First-principles data

Bi2 S1 Sb2 Se1 Te4, freestanding sheet
functional: PBE0@PBE
calculated band gap: 1.71 eV

Co2 Fe3 Ni1 (P-3m1), Pt<sub>Ni</sub> defect, 1 in 6
functional: DFT (PBE)
electronic density of states near the Fermi level (within about 0.4 eV): 1.020 states/eV per atom
spin polarization near the Fermi level: -70.66 %
net spin magnetic moment per cell: 74.77 μ_B
largest atomic spin magnetic moment: 2.803 μ_B

(0 0 1)-oriented FeB-type titanium monosilicide surface, 7.4 Å film
functional: DFT (PBE)
electronic density of states near the Fermi level (within about 0.2 eV): 1.027 states/eV per atom

Si4Ge3Sn (P3m1), Sb substituting for Sn, 1 in 4
functional: DFT (PBEsol)
cell parameter a: 3.994 angstrom
lattice parameter c: 13.10 angstrom
average distance from the impurity site to the 4 nearest atoms: 2.580 angstrom
relative change in mean atomic volume: 0.025 %

Ga2Al2P3Cl3 (C2)
functional: DFT (PBEsol)
electron effective mass m*: 0.17 m₀

Mo1 N2 W1 (P3m1), Sb<sub>Mo</sub> defect, 11.1% Sb
functional: DFT (PBEsol)
cell parameter a: 2.918 angstrom
lattice parameter c: 6.384 angstrom
average distance from the impurity site to the 4 nearest atoms: 2.439 angstrom
relative change in mean atomic volume: 1.835 %

Cd5 Mg1 S3 Se3 (Pm)
functional: HSE06@PBE
calculated width of the largest electronic gap close to E<sub>F</sub>: 1.880 eV
calculated electronic gap between occupied and empty levels: 1.880 eV

GaAl5As6 (Pmm2), Se substituting for As (site 3 of 4), 1 in 24
functional: r2SCAN meta-GGA
remark: doubtful
energy of substitution: 0.59 eV

BiSb3Se4Te2 (Pm), sheet, 1 layer
functional: PET-MAD-S 1.6+D3(BJ) (machine-learned potential)
formation energy: -0.18 eV atom⁻¹

F2 Nb1 S1 (P4/mmm), Vac<sub>S</sub><sup>×</sup> defect, 32-atom cell, from the pure elements
functional: PET-MAD-S 1.6 (machine-learned potential)
ΔE<sub>f</sub>: 2.61 eV

Al1 N2 Sc1 (P4/mmm)
functional: r2SCAN meta-GGA
cell parameter a: 3.045 angstrom
lattice parameter c: 4.319 angstrom
density: 4.146 g/cm³
⟨d<sub>NN</sub>⟩: 2.153 angstrom
minimum interatomic distance: 2.153 angstrom

(0 1 0)-oriented Ge1 N4 Si2 surface (P2<sub>1</sub>/m), 7.4 Å film
functional: PET-MAD-S 1.6 (machine-learned potential)
surface energy per unit area: 2.74 J/m2

O4 Ti1 W1 (Pc)
functional: r2SCAN meta-GGA
calculated band gap: 0.00 eV

(11-20)-oriented Ga3 In1 P4 surface (P3m1), 4.0 Å film
functional: DFT (PBE)
calculated band gap: 1.96 eV

(1 1 0)-oriented Cu1 Ru2 Ti1 surface (P4/mmm), 6.5 Å film
functional: SevenNet-l3i5 (machine-learned potential)
surface energy per unit area: 2.31 J/m2

Ca1 Ga1 Ge1 H1 (P3m1), H<sub>i</sub><sup>×</sup> defect, 36-atom cell, from the pure elements
functional: rev-vdW-DF2
remark: doubtful: it includes the strain energy of another functional's geometry
ΔE<sub>f</sub>: 1.16 eV

(0 0 1)-oriented Al4 Ti1 surface (C2/m), 10.2 Å film
functional: DFT (PBEsol)
WF: 3.85 eV

Co3 Fe4 Ni1 (Im-3m), Vac<sub>Ni</sub><sup>×</sup> defect, 32-atom cell
functional: DFT (PBE)
electronic density of states near the Fermi level (within about 0.4 eV): 0.806 states/eV per atom
spin polarization near the Fermi level: -60.98 %
net spin magnetic moment per cell: 67.48 μ_B
largest atomic spin magnetic moment: 2.838 μ_B

Rh (Fm-3m), (311) surface, 6.8 Å film
functional: r2SCAN+rVV10
WF: 4.77 eV
measured: Rh (Fm-3m): work function 5.03 eV (photoelectric)

Cd1 Mg3 O4 (Amm2)
functional: MACE-MPA-0 (machine-learned potential)
Hill-averaged shear modulus G<sub>H</sub>: 30.91 GPa
modulus of elasticity (Hill average): 83.18 GPa
maximum phonon frequency at Γ (simulation cell): 567.3 cm-1
Poisson's ratio (Voigt–Reuss–Hill average): 0.346
polycrystalline longitudinal sound velocity: 5.938 km s⁻¹
transverse wave speed c<sub>T</sub> in a polycrystalline solid: 2.884 km s⁻¹

Ta6CN2 (P-31m), neutral N vacancy, 27-atom cell, from the pure elements
functional: r2SCAN meta-GGA
remark: doubtful: it includes the strain energy of another functional's geometry
ΔE<sub>f</sub>: 3.74 eV

S4 Se2 Sn3, P<sub>S</sub> defect (site 2 of 4) in a sheet, 1 in 12
functional: PET-OMat-S (machine-learned potential)
energy of substitution: 1.70 eV

zinc telluride, (110)-oriented film, about 9 Å thick, with Se for the outermost Te
functional: revPBE+D3(BJ)
calculated direct band gap: 1.411 eV

Al3 Ga2 In1 N6 (P31m)
functional: r2SCAN meta-GGA
formation energy: -1.01 eV atom⁻¹

Cd2 Mg1 O4 Zn1 (Cmc2<sub>1</sub>)
functional: r2SCAN meta-GGA
electron effective mass m*: 0.20 m₀

epsilon-tantalum(III) nitride (P-62m)
functional: PW91
electronic density of states near the Fermi level (within about 0.2 eV): 0.097 states/eV per atom

anatase TiO2 (I41/amd), (110) surface, 6.6 Å film
functional: PBEsol+U
surface energy per unit area: 1.53 J/m2
measured: TiO2 (anatase, I41/amd): mean surface energy 0.74 J/m² (anhydrous surface)

Mo1 S3 Se1 Ta1 (P3m1)
functional: PBE+D3(BJ)
cell parameter a: 3.259 angstrom
lattice parameter c: 12.13 angstrom

Hg1 Pb2 Sn1 (Cm)
functional: PET-OMAD-S (machine-learned potential)
remark: doubtful
volume per atom: 27.5 Å³ per atom

sulvanite Cu3NbS4 (P-43m), neutral Nb vacancy, 32-atom cell, from the pure elements
functional: MACE-MPA-0 (machine-learned potential)
ΔE<sub>f</sub>: 5.77 eV

S4 Sn1 Ti1 (P-3m1), S<sub>Sn</sub><sup>×</sup> defect, under -1.2% of biaxial strain in the (0001) plane, 24-atom cell
functional: HSE06 hybrid DFT
calculated width of the largest electronic gap close to E<sub>F</sub>: 0.976 eV
calculated electronic gap between occupied and empty levels: 0.976 eV

(0 0 1)-oriented As1 Co2 Sb1 Se2 surface (P2<sub>1</sub>), 17.4 Å film
functional: DFT (PBEsol)
⟨d<sub>NN</sub>⟩: 2.350 angstrom
separation of the film's two opposite outermost atomic planes: 16.12 angstrom
minimum interatomic distance: 2.249 angstrom